First-principles data

MoRuSi (space group P-6m2)
functional: DFT-LDA
N(E) within ~0.2 eV of EF: 0.364 states/eV per atom
average vF: 5.411 10⁵ m/s

hexagonal tungsten carbide, -1.5% equibiaxial strain in (11-20)
functional: DFT-LDA
N(E) within ~0.2 eV of EF: 0.152 states/eV per atom
average vF: 5.646 10⁵ m/s
strain energy: 13.32 meV/atom
mean in-plane stress σ∥ (positive = tensile): -14.46 GPa

AgSn2Se3 (space group Immm)
functional: r2SCAN meta-GGA
N(E) within ~0.2 eV of EF: 0.336 states/eV per atom

Y3CoAl3Si2 (space group P-62m), +1.5% shear strain between [0001] and [1-100]
functional: r2SCAN meta-GGA
N(E) within ~0.2 eV of EF: 0.265 states/eV per atom
strain energy: 1.395 meV/atom
shearing stress: 1.588 GPa

Ba2Pd3SiZn4 (space group C222)
functional: DFT (PBEsol)
N(E) within ~0.2 eV of EF: 0.359 states/eV per atom

VNbWRu3 (space group P4mm), -0.8% equibiaxial strain in (001)
functional: DFT (PBEsol)
N(E) within ~0.2 eV of EF: 0.990 states/eV per atom
strain energy: 1.920 meV/atom
mean in-plane stress σ∥ (positive = tensile): -2.268 GPa

La3LuBiSb3 (space group Amm2), (001) biaxial strain, ε∥ = +1.5%, ε⊥ = 0
functional: BEEF-vdW
N(E) within ~0.2 eV of EF: 0.115 states/eV per atom

Zr2V3Cu (space group R-3m)
functional: GAM
N(E) within ~0.2 eV of EF: 1.258 states/eV per atom

YRuPO (space group P4/nmm)
functional: HSE06 hybrid DFT
N(E) within ~0.2 eV of EF: 0.215 states/eV per atom

AuNiP (space group P4/nmm), same cell size and shape as RhNiP
functional: r2SCAN meta-GGA
N(E) within ~0.2 eV of EF: 0.539 states/eV per atom
elastic constant C11: 394.9 GPa
elastic constant C12: 346.2 GPa
elastic constant C13: 286.1 GPa
elastic constant C33: 474.4 GPa
elastic constant C44: -24.42 GPa

PdCoNiAuIn6 (space group Pm), +3% equibiaxial strain in (001)
functional: TM
N(E) within ~0.2 eV of EF: 0.360 states/eV per atom

TiFeNiAl (space group F-43m)
functional: WC
N(E) within ~0.2 eV of EF: 0.740 states/eV per atom
average vF: 2.793 10⁵ m/s
spin polarisation of the electronic states near the Fermi level: 3.58 %

Sn3SiC (space group Ima2), under an applied pressure of 2 GPa
functional: DFT-LDA
remark: doubtful
N(E) within ~0.2 eV of EF: 0.295 states/eV per atom

InB3N3P (space group Amm2)
functional: r2SCAN meta-GGA
N(E) within ~0.2 eV of EF: 0.319 states/eV per atom

manganese tetraboride (MnB4) (space group Pnnm), uniaxial [001] strain of +1.5%
functional: v2-sregTM
N(E) within ~0.2 eV of EF: 0.127 states/eV per atom
spin polarisation of the electronic states near the Fermi level: -28.48 %
largest atomic spin magnetic moment: 0.625 Bohr magnetons

Co4ZnAl3 (space group P4/mmm), same cell size and shape as Co4ZnGa3
functional: BEEF-vdW
N(E) within ~0.2 eV of EF: 0.359 states/eV per atom

Ca3ZnO (space group Pm-3m), -2% equibiaxial strain in (110)
functional: AM05
N(E) within ~0.2 eV of EF: 0.677 states/eV per atom
strain energy: 6.312 meV/atom
mean in-plane stress σ∥ (positive = tensile): -2.463 GPa

palladium silicide (Pd2Si) (space group P-62m), uniaxial [11-20] strain of -0.75%
functional: DFT-LDA
N(E) within ~0.2 eV of EF: 0.202 states/eV per atom
strain energy: 0.284 meV/atom
tension-positive uniaxial stress: -0.853 GPa

Ru2Ge (space group P6_3/mmc)
functional: DFT (PBEsol)
N(E) within ~0.2 eV of EF: 1.349 states/eV per atom
spin polarisation of the electronic states near the Fermi level: -33.82 %
largest atomic spin magnetic moment: 0.619 Bohr magnetons

SrAlGe (space group P-6m2)
functional: r2SCAN meta-GGA
N(E) within ~0.2 eV of EF: 0.389 states/eV per atom
average vF: 6.173 10⁵ m/s

La2Au3Al4Ge (space group P-4m2), uniaxial [100] strain of -3%
functional: r2SCAN meta-GGA
N(E) within ~0.2 eV of EF: 0.358 states/eV per atom
strain energy: 5.948 meV/atom
tension-positive uniaxial stress: -3.318 GPa

Nb2BiN6 (space group C2/m), same cell size and shape as Nb2BiO6
functional: HSE06 hybrid DFT
N(E) within ~0.2 eV of EF: 0.598 states/eV per atom

OsNiF6 (space group R-3)
functional: TPSS
N(E) within ~0.2 eV of EF: 0.573 states/eV per atom
spin polarisation of the electronic states near the Fermi level: -100 %
largest atomic spin magnetic moment: 1.678 Bohr magnetons

Cs2NbBr6 (space group C2/m)
functional: MS-B86bl
N(E) within ~0.2 eV of EF: 1.289 states/eV per atom